Calculated properties

Task: estimate the PBEsol result for a neutral Al vacancy (V(Al)) (site 1 of 4) in NbMoAg2Al4 intermetallic (No. 25) (32-atom cell).
Answer: density of states within about 0.4 eV of the Fermi energy 0.746 states/eV per atom

Task: estimate the HSE06 result for a neutral Mn-on-Fe antisite (Mn(Fe)) in Sc2Mn3Fe intermetallic (No. 194) (36-atom cell).
Answer: density of states within about 0.4 eV of the Fermi energy 0.649 states/eV per atom, DOS spin polarization near E_F -67.82 %, total magnetic moment per cell 41.53 Bohr magnetons and largest atomic spin magnetic moment 3.664 Bohr magnetons

Q: What does HSE06 give for a neutral B vacancy (V(B)) in Zr2Co6B (zirconium cobalt boride) (No. 225) (36-atom cell)?
A: The density of states within about 0.4 eV of the Fermi energy is 0.366 states/eV per atom, the DOS spin polarization near E_F is -49.52 %, the total magnetic moment per cell is 19.36 Bohr magnetons and the largest atomic spin magnetic moment is 1.394 Bohr magnetons.

Q: What does r2SCAN+D3(BJ) give for Ca4MgIn3 intermetallic (No. 166)?
A: The density of states within about 0.4 eV of the Fermi energy is 0.453 states/eV per atom.

Task: estimate the MS-PBEl result for a neutral Ir vacancy (site 1 of 3) in Hf2Ir5Pt (Pbam) (32-atom cell).
Answer: density of states within about 0.4 eV of the Fermi energy 0.672 states/eV per atom

Task: estimate the optB86b-vdW result for Ti3TaC2N2 (R-3m).
Answer: density of states within about 0.4 eV of the Fermi energy 0.378 states/eV per atom

Task: estimate the PBEsol result for Ag5Cu3 (Pmm2).
Answer: density of states within about 0.4 eV of the Fermi energy 0.275 states/eV per atom

Task: estimate the vdW-DF3-opt2 result for Hf3ZrIr4Sb4 (hafnium zirconium iridium antimonide) (No. 111).
Answer: density of states within about 0.4 eV of the Fermi energy 0.349 states/eV per atom and ΔH_mix relative to HfIrSb (P-42m) and ZrIrSb (P-42m) 13.89 meV per atom

Task: estimate the r²SCAN result for a substitutional Ge impurity at the C site (Ge(C)) (next to 1 Hf, 2 Nb and 3 Ta) in HfTa2Nb2C5 (hafnium tantalum niobium carbide) (No. 12) (1 in 15).
Answer: density of states within about 0.4 eV of the Fermi energy 0.312 states/eV per atom

Task: estimate the MS-B86bl result for Hf6TiN7 (hafnium titanium nitride) (No. 166).
Answer: density of states within about 0.4 eV of the Fermi energy 0.315 states/eV per atom

Q: What does rev-vdW-DF2 give for a neutral W-on-Si antisite (W(Si)) (site 4 of 5) in MoW4Ge5Si5 (No. 8) (30-atom cell)?
A: The density of states within about 0.4 eV of the Fermi energy is 0.295 states/eV per atom.

Task: estimate the r2SCAN-L result for a neutral Te-on-S antisite (Te(S)) (site 1 of 5) in ZrHf3S5Te3 (No. 156) (48-atom cell).
Answer: density of states within about 0.4 eV of the Fermi energy 0.207 states/eV per atom

Q: What does r2SCAN+SOC give for a neutral Rh interstitial (Rh(i)) in Mg2RhGa intermetallic (No. 194) (32-atom cell)?
A: The density of states within about 0.4 eV of the Fermi energy is 0.400 states/eV per atom.

Task: estimate the WC result for a substitutional Li impurity at the Si site (Li(Si)) (9-fold site) in Pt2Si (platinum silicide) (No. 157) (1 in 9).
Answer: density of states within about 0.4 eV of the Fermi energy 0.330 states/eV per atom

Q: What does HSEsol give for SrCa2LaIr intermetallic (No. 10)?
A: The density of states within about 0.4 eV of the Fermi energy is 0.609 states/eV per atom.

Task: estimate the LDA result for A15 Ti3Ir (Pm-3n).
Answer: density of states within about 0.4 eV of the Fermi energy 1.363 states/eV per atom

Task: estimate the r²SCAN result for Fe substituting for Ni (next to 2 Co, 8 Ni and 2 Pd) in Co7Pd4Ni5 (Pmm2) (10% Fe).
Answer: density of states within about 0.4 eV of the Fermi energy 0.917 states/eV per atom, DOS spin polarization near E_F -71.32 %, total magnetic moment per cell 39.73 Bohr magnetons and largest atomic spin magnetic moment 3.182 Bohr magnetons

Q: What does PBEsol give for a substitutional S impurity at the Br site (S(Br)) (5-fold site) in K2NiBr5 (potassium nickel bromide) (No. 123) (1 in 20)?
A: The density of states within about 0.4 eV of the Fermi energy is 0.291 states/eV per atom, the DOS spin polarization near E_F is -18.24 % and the largest atomic spin magnetic moment is 0.450 Bohr magnetons.

Q: What does PBEsol give for Sc3As2 (scandium arsenide) (No. 62)?
A: The density of states within about 0.4 eV of the Fermi energy is 0.816 states/eV per atom.

Q: What does WC give for a neutral Sn vacancy (site 4 of 4) in Sn4GeSi9 (Cm) (42-atom cell) (remark: doubtful: a label or description may not fit the structure that was computed)?
A: The density of states within about 0.4 eV of the Fermi energy is 0.185 states/eV per atom.

Task: estimate the r²SCAN result for a substitutional Br impurity at the Te site (Br(Te)) in Hf2Te3 (hafnium telluride) (No. 148) (1 in 18).
Answer: density of states within about 0.4 eV of the Fermi energy 0.452 states/eV per atom

Q: What does optB88-vdW give for Y5Si3 (Fmmm)?
A: The density of states within about 0.4 eV of the Fermi energy is 1.121 states/eV per atom.

Task: estimate the optB88-vdW result for a substitutional I impurity at the Se site (I(Se)) (site 6 of 6) in TiHfSSe3 (No. 156) (1 in 18).
Answer: density of states within about 0.4 eV of the Fermi energy 0.390 states/eV per atom

Task: estimate the SCAN+rVV10 result for a substitutional P impurity at the N site (P(N)) (site 1 of 3) in ordered W0.4Mo0.6N (No. 187) (6.67% P).
Answer: density of states within about 0.4 eV of the Fermi energy 0.466 states/eV per atom